Computed values

Ag2SnSe2S (space group Cmc21) was studied in a search for surface states (r²SCAN+rVV10), where its calculated reach of empty surface states into the gap equals 0.00 eV, its calculated reach of filled surface states into the gap equals 0.00 eV and its calculated part of the gap that surface states fill equals 0.00 eV.
Within r²SCAN, CaNi2As2 (space group I4/mmm) is found to have a net magnetic moment of 0.00 μB per atom.
The (011) face of Nb3GaC (space group Cmcm) was studied in r²SCAN, where its surface energy equals 2.54 J/m².
BaZnOTe (space group P63mc) was studied in r²SCAN+rVV10, where its volume equals 25.4 Å³ per atom.
Li7NbO6 (space group P1) was studied in derived from HSE06, and from the study of self-trapping (r²SCAN+rVV10, with the carrier's self-interaction removed), with any spin-orbit correction, where its calculated band gap, with any spin-orbit shift, less the depth of the self-trapped hole's level equals 2.86 eV.
Within r²SCAN, the (211) surface of Heusler Ni2NbGa (space group Fm-3m) (no spin) is found to have a work function of 4.37 eV.
The (510) face of monoclinic Cu6Sn5 was studied in r²SCAN, where its surface energy equals 0.89 J/m².
VIr31 (space group Pm-3m) (spin-paired calculation) was studied in r²SCAN, where its density equals 22.02 g/cm³, its cohesive energy equals 7.10 eV/atom and its states at Fermi level equals 0.929 per eV per atom.
calcite-type ZnCO3 was studied in an optimally tuned hybrid (PBE-based), where its tuned share of exact exchange at short range equals 31.6 % and its spread of the Wannier function that it's tuned on equals 0.98 Å².
Heusler Pd2MnAl (space group Fm-3m) was studied in r²SCAN (remark: the magnetic order is undecided), where its net magnetic moment equals 1.09 μB per atom.
Within GGA-PBEsol, Hf4C3 (space group R-3m) is found to have a formation energy of -0.88 eV per atom.
The (111) face of Zr2CdAl (space group P4/mmm) was studied in r²SCAN, where its work function equals 4.18 eV.
ThPt2Al (space group P63/mmc) (spin-paired calculation) was studied in r²SCAN, where its volume equals 20.1 Å³ per atom.
Within r²SCAN, CsK2Cu3As2 (space group R-3m) is found to have a bulk modulus of 26 GPa.
Within r²SCAN+U, Sr2YCu2NbO8 (space group P4/mmm) is found to have a shear modulus of 78 GPa and a Young's modulus of 199 GPa.
LaCuSe2 (space group P21/c) was studied in r²SCAN, where its electronic permittivity behind the polarons equals 9.28, its static permittivity behind the polarons equals 19.1 and its mean energy of the longitudinal polar phonons equals 22 meV.